First-principles data

Task: estimate the PBEsol result for 21R-carborundum (under +4.5% shear between [11̄00] and [112̄0]).
Answer: hole mass (harmonic mean over directions) 0.638 m_e, energy relative to the unstrained cell 12.40 meV/atom and shear stress 8.524 GPa
As measured, SiC (6H, P63mc) has a hole mass of 1 m_e (p-type, Hall measurements).

Q: What does PBEsol give for Cu2CoI4 [Fmm2] (+1.5% biaxial strain in the (001) plane)?
A: The volume is 29 Å³/atom.

Task: estimate the M06-SX result for Hg₂SiTe₄ [Aem2] (remark: doubtful: it includes the strain energy of another functional's geometry).
Answer: energy relative to the I-4 order 77.75 meV/atom

Task: estimate the LDA result for CsRbWO₄ [I4̄] (cell parameters taken from CsRbOsO₄) (remark: doubtful).
Answer: hole mass (harmonic mean over directions) 4.359 m_e